Simulation summary

At the r2SCAN shifted to the HSE06 gap level, TcKF5 (C2/c) shows an onset of direct absorption at 1 per μm of 4.44 eV, a computed onset above band gap of 0.92 eV, an onset of direct absorption at 10 per μm of 4.47 eV, a direct absorption at 589 nm of 0.00 per μm and an efficiency of an ideal solar cell 0.5 μm thick by direct absorption of 0.0 %.

According to r2SCAN shifted to the HSE06 gap, TaEuSr2O6 (R-3) has an onset of direct absorption at 1 per μm of 3.85 eV, a computed onset above band gap of 0.00 eV, an onset of direct absorption at 10 per μm of 3.86 eV, a direct absorption at 589 nm of 0.00 per μm and an efficiency of an ideal solar cell 0.5 μm thick by direct absorption of 0.2 %.

According to r2SCAN shifted to the HSE06 gap, Gd3VO7 (C2221) has an onset of direct absorption at 1 per μm of 3.07 eV, a computed onset above band gap of 0.19 eV, an onset of direct absorption at 10 per μm of 3.35 eV, a direct absorption at 589 nm of 0.00 per μm and an efficiency of an ideal solar cell 0.5 μm thick by direct absorption of 3.9 %.

According to r2SCAN+U+rVV10 shifted to the HSE06 gap, kambaldaite (NaNi4(CO3)3(OH)3·3H2O) has an onset of direct absorption at 1 per μm of 5.40 eV, a computed onset above band gap of 0.00 eV, an onset of direct absorption at 10 per μm of 5.76 eV, a direct absorption at 589 nm of 0.00 per μm and an efficiency of an ideal solar cell 0.5 μm thick by direct absorption of 0.0 %.

At the r2SCAN+rVV10 shifted to the HSE06 gap level, Cs5PS4Cl2 (Amm2) shows an onset of direct absorption at 1 per μm of 4.34 eV, a computed onset above band gap of 0.52 eV, an onset of direct absorption at 10 per μm of 5.05 eV, a direct absorption at 589 nm of 0.00 per μm and an efficiency of an ideal solar cell 0.5 μm thick by direct absorption of 0.0 %.

At the r2SCAN shifted to the HSE06 gap level, LaPO4 (Cmcm) shows an onset of direct absorption at 1 per μm of 7.66 eV, a computed onset above band gap of 0.11 eV, an onset of direct absorption at 10 per μm of 7.81 eV, a direct absorption at 589 nm of 0.00 per μm and an efficiency of an ideal solar cell 0.5 μm thick by direct absorption of 0.0 %.

According to r2SCAN+rVV10 shifted to the HSE06 gap, C9H8N2O7S (P-1) has an onset of direct absorption at 1 per μm of 2.85 eV, a computed onset above band gap of 0.03 eV, an onset of direct absorption at 10 per μm of 2.93 eV, a direct absorption at 589 nm of 0.00 per μm and an efficiency of an ideal solar cell 0.5 μm thick by direct absorption of 6.2 %.

At the r2SCAN shifted to the HSE06 gap level, PuCs2O3 (Cmc21) shows an onset of direct absorption at 1 per μm of 3.31 eV, a computed onset above band gap of 0.16 eV, an onset of direct absorption at 10 per μm of 4.65 eV, a direct absorption at 589 nm of 0.00 per μm and an efficiency of an ideal solar cell 0.5 μm thick by direct absorption of 1.5 %.

At the r2SCAN+rVV10 shifted to the HSE06 gap level, ordered Cs0.25Rb0.75I (Cmmm) shows an onset of direct absorption at 1 per μm of 4.93 eV, a computed onset above band gap of 0.02 eV, an onset of direct absorption at 10 per μm of 5.65 eV, a direct absorption at 589 nm of 0.00 per μm and an efficiency of an ideal solar cell 0.5 μm thick by direct absorption of 0.0 %.

At the r2SCAN shifted to the HSE06 gap level, TlBiP2S7 (P21/c) shows an onset of direct absorption at 1 per μm of 3.18 eV, a computed onset above band gap of 0.16 eV, an onset of direct absorption at 10 per μm of 3.39 eV, a direct absorption at 589 nm of 0.00 per μm and an efficiency of an ideal solar cell 0.5 μm thick by direct absorption of 2.8 %.

According to r2SCAN+rVV10 shifted to the HSE06 gap, AuKBr2 (R-3m) has an onset of direct absorption at 1 per μm of 4.99 eV, a computed onset above band gap of 0.57 eV, an onset of direct absorption at 10 per μm of 5.64 eV, a direct absorption at 589 nm of 0.00 per μm and an efficiency of an ideal solar cell 0.5 μm thick by direct absorption of 0.0 %.

According to r2SCAN shifted to the HSE06 gap with spin–orbit coupling, PbNaBrF2 (P4mm) has an onset of direct absorption at 1 per μm of 4.44 eV, a computed onset above band gap of 0.47 eV, an onset of direct absorption at 10 per μm of 4.76 eV, a direct absorption at 589 nm of 0.00 per μm and an efficiency of an ideal solar cell 0.5 μm thick by direct absorption of 0.0 %.

According to r2SCAN shifted to the HSE06 gap, NaBi3O4Cl2 (Amm2) has an onset of direct absorption at 1 per μm of 3.91 eV, a computed onset above band gap of 0.38 eV, an onset of direct absorption at 10 per μm of 4.62 eV, a direct absorption at 589 nm of 0.00 per μm and an efficiency of an ideal solar cell 0.5 μm thick by direct absorption of 0.1 %.

According to r2SCAN+U shifted to the HSE06 gap, Mn3Zn2O8 (C2/m) has an onset of direct absorption at 1 per μm of 3.43 eV, a computed onset above band gap of 0.37 eV, an onset of direct absorption at 10 per μm of 3.86 eV, a direct absorption at 589 nm of 0.00 per μm and an efficiency of an ideal solar cell 0.5 μm thick by direct absorption of 1.8 %.

According to r2SCAN shifted to the HSE06 gap, IrTlP2S7 (C2) has an onset of direct absorption at 1 per μm of 2.87 eV, a computed onset above band gap of 0.27 eV, an onset of direct absorption at 10 per μm of 3.31 eV, a direct absorption at 589 nm of 0.00 per μm and an efficiency of an ideal solar cell 0.5 μm thick by direct absorption of 5.6 %.

At the r2SCAN+U shifted to the HSE06 gap level, MnZrNbO6 (P42nm) shows an onset of direct absorption at 1 per μm of 2.92 eV, a computed onset above band gap of 0.05 eV, an onset of direct absorption at 10 per μm of 4.29 eV, a direct absorption at 589 nm of 0.00 per μm and an efficiency of an ideal solar cell 0.5 μm thick by direct absorption of 3.2 %.

At the r2SCAN+rVV10 shifted to the HSE06 gap level, C2H5ClZn (Pbca) shows an onset of direct absorption at 1 per μm of 4.87 eV, a computed onset above band gap of 0.09 eV, an onset of direct absorption at 10 per μm of 5.23 eV, a direct absorption at 589 nm of 0.00 per μm and an efficiency of an ideal solar cell 0.5 μm thick by direct absorption of 0.0 %.

At the r2SCAN+rVV10 shifted to the HSE06 gap level, BaAs2F12 (P1) shows an onset of direct absorption at 1 per μm of 8.45 eV, a computed onset above band gap of 0.39 eV, an onset of direct absorption at 10 per μm of 8.85 eV, a direct absorption at 589 nm of 0.00 per μm and an efficiency of an ideal solar cell 0.5 μm thick by direct absorption of 0.0 %.

According to r2SCAN+rVV10 shifted to the HSE06 gap, AgYS2 (R-3m) has an onset of direct absorption at 1 per μm of 3.79 eV, a computed onset above band gap of 0.69 eV, an onset of direct absorption at 10 per μm of 3.89 eV, a direct absorption at 589 nm of 0.00 per μm and an efficiency of an ideal solar cell 0.5 μm thick by direct absorption of 0.3 %.

At the r2SCAN shifted to the HSE06 gap level, HgNa2F6 (Pnnm) shows an onset of direct absorption at 1 per μm of 3.30 eV, a computed onset above band gap of 0.70 eV, an onset of direct absorption at 10 per μm of 3.40 eV, a direct absorption at 589 nm of 0.00 per μm and an efficiency of an ideal solar cell 0.5 μm thick by direct absorption of 1.7 %.

At the r2SCAN+rVV10 shifted to the HSE06 gap level, C7H10O5 (P21) shows an onset of direct absorption at 1 per μm of 5.97 eV, a computed onset above band gap of 0.01 eV, an onset of direct absorption at 10 per μm of 6.87 eV, a direct absorption at 589 nm of 0.00 per μm and an efficiency of an ideal solar cell 0.5 μm thick by direct absorption of 0.0 %.

According to r2SCAN shifted to the HSE06 gap, Tm2ErNa3S6 (C2/m) (remark: 4f levels left out) has an onset of direct absorption at 1 per μm of 4.17 eV, a computed onset above band gap of 0.90 eV, an onset of direct absorption at 10 per μm of 4.23 eV, a direct absorption at 589 nm of 0.00 per μm and an efficiency of an ideal solar cell 0.5 μm thick by direct absorption of 0.0 %.

According to r2SCAN shifted to the HSE06 gap with spin–orbit coupling, AlLiI4 (I-4) has an onset of direct absorption at 1 per μm of 4.46 eV, a computed onset above band gap of 0.13 eV, an onset of direct absorption at 10 per μm of 4.70 eV, a direct absorption at 589 nm of 0.00 per μm and an efficiency of an ideal solar cell 0.5 μm thick by direct absorption of 0.0 %.

According to r2SCAN+rVV10 shifted to the HSE06 gap, SbH4PO4F6 (C2/c) has an onset of direct absorption at 1 per μm of 7.38 eV, a computed onset above band gap of 0.80 eV, an onset of direct absorption at 10 per μm of 8.27 eV, a direct absorption at 589 nm of 0.00 per μm and an efficiency of an ideal solar cell 0.5 μm thick by direct absorption of 0.0 %.

At the r2SCAN+rVV10 shifted to the HSE06 gap level, CeSCl (Pbca) shows an onset of direct absorption at 1 per μm of 3.10 eV, a computed onset above band gap of 0.00 eV, an onset of direct absorption at 10 per μm of 5.08 eV, a direct absorption at 589 nm of 0.00 per μm and an efficiency of an ideal solar cell 0.5 μm thick by direct absorption of 3.2 %.

According to r2SCAN shifted to the HSE06 gap, cryolite-type CuNa3F6 has an onset of direct absorption at 1 per μm of 4.49 eV, a computed onset above band gap of 0.23 eV, an onset of direct absorption at 10 per μm of 4.59 eV, a direct absorption at 589 nm of 0.00 per μm and an efficiency of an ideal solar cell 0.5 μm thick by direct absorption of 0.0 %.

At the r2SCAN shifted to the HSE06 gap level, KYbC2O6 (C2/c) shows an onset of direct absorption at 1 per μm of 4.09 eV, a computed onset above band gap of 0.01 eV, an onset of direct absorption at 10 per μm of 4.17 eV, a direct absorption at 589 nm of 0.00 per μm and an efficiency of an ideal solar cell 0.5 μm thick by direct absorption of 0.0 %.

According to r2SCAN+rVV10 shifted to the HSE06 gap, C11H10N2O2S2 (P-1) has an onset of direct absorption at 1 per μm of 3.37 eV, a computed onset above band gap of 0.11 eV, an onset of direct absorption at 10 per μm of 3.45 eV, a direct absorption at 589 nm of 0.00 per μm and an efficiency of an ideal solar cell 0.5 μm thick by direct absorption of 1.8 %.

According to r2SCAN+rVV10 shifted to the HSE06 gap, ordered CsI0.2Br0.8 (Immm) has an onset of direct absorption at 1 per μm of 5.25 eV, a computed onset above band gap of 0.25 eV, an onset of direct absorption at 10 per μm of 5.81 eV, a direct absorption at 589 nm of 0.00 per μm and an efficiency of an ideal solar cell 0.5 μm thick by direct absorption of 0.0 %.

According to r2SCAN+rVV10 shifted to the HSE06 gap, Na2PuCl5 (Cmcm) has an onset of direct absorption at 1 per μm of 3.77 eV, a computed onset above band gap of 0.16 eV, an onset of direct absorption at 10 per μm of 6.19 eV, a direct absorption at 589 nm of 0.00 per μm and an efficiency of an ideal solar cell 0.5 μm thick by direct absorption of 0.2 %.

At the r2SCAN shifted to the HSE06 gap level, NaBe2BO3F2 (C2) shows an onset of direct absorption at 1 per μm of 8.64 eV, a computed onset above band gap of 0.66 eV, an onset of direct absorption at 10 per μm of 9.74 eV, a direct absorption at 589 nm of 0.00 per μm and an efficiency of an ideal solar cell 0.5 μm thick by direct absorption of 0.0 %.

At the r2SCAN shifted to the HSE06 gap with spin–orbit coupling level, BiLiNa2Cl6 (R3) shows an onset of direct absorption at 1 per μm of 3.91 eV, a computed onset above band gap of 0.12 eV, an onset of direct absorption at 10 per μm of 3.91 eV, a direct absorption at 589 nm of 0.00 per μm and an efficiency of an ideal solar cell 0.5 μm thick by direct absorption of 0.1 %.